Simulation summary

Within r2SCAN+rVV10, the reaction PH3(g) → PH2* + H* (dissociative adsorption; PH2 goes to the Si atom and H to the Ga atom) at the two atoms of one dimer (bare Si and bare Ga) on 2×1 reconstruction of the clean Si(001) surface (surface cell area 2.36 nm²) is found to have a length of the newly formed P-Si bond in the product of 2.27 Å and a length of the newly formed H-Ga bond in the product of 1.55 Å.

The reaction PH3(g) → PH2* + H* (dissociative adsorption) at the two atoms of one dimer (bare Si and bare Si) on 2×1-reconstructed clean Si(001) surface at −1.5% biaxial in-plane strain (surface cell area 2.29 nm²) was studied in r2SCAN+rVV10, where its length of the newly formed P-Si bond in the product equals 2.27 Å and its length of the newly formed H-Si bond in the product equals 1.49 Å.

Within r2SCAN+rVV10, the reaction PH3(g) → PH2* + H* (dissociative adsorption; PH2 goes to the Si atom and H to the Sn atom) at the two atoms of one dimer (bare Si and bare Sn) on 2×1 reconstruction of the clean Si(001) surface (surface cell area 2.36 nm²) is found to have a length of the newly formed P-Si bond in the product of 2.27 Å and a length of the newly formed H-Sn bond in the product of 1.72 Å.

Within r2SCAN+rVV10, the reaction PH3(g) → PH2* + H* (dissociative adsorption; PH2 goes to the Si atom and H to the Ge atom) at two bonded surface atoms (bare Si and bare Ge) on hydrogen-passivated silicon (110) surface outside the reaction site (surface cell area 1.25 nm²) is found to have a length of the newly formed P-Si bond in the product of 2.28 Å and a length of the newly formed H-Ge bond in the product of 1.54 Å.

The reaction PH3(g) → PH2* + H* (dissociative adsorption) at the two atoms of one dimer (bare Si and bare Si) on clean Si(001)-(2×1) with a single substitutional Sb in the top layer, at the nearest equivalent site not directly bonded to the reaction site (surface cell area 2.36 nm²) was studied in r2SCAN+rVV10, where its length of the newly formed P-Si bond in the product equals 2.27 Å and its length of the newly formed H-Si bond in the product equals 1.49 Å.